[r2SCAN] YNiSiN in P4/nmm: formation energy = -1.25 eV per atom
[PBEsol] Hf4O5 in I4/m: formation energy = -2.74 eV per atom
[HSE06] Sc5HfN6 in C2/m (remark: doubtful: it includes the strain energy of another functional's geometry): formation energy = -2.10 eV per atom
[PBEsol] Cs2RbAsF6 in Fm-3m: formation energy = -2.53 eV per atom
[OFR2] Au2CuZn4 in R-3m (remark: doubtful: it includes the strain energy of another functional's geometry): formation energy = -0.15 eV per atom
[PBEsol] CuNi₃Co₆ in Amm2, #38: formation energy = 0.03 eV per atom
[PBEsol] LiZrRhSn in F-43m: formation energy = -0.81 eV per atom
[PBEsol] Ga₃AlN₃P in Pm, #6: formation energy = -0.52 eV per atom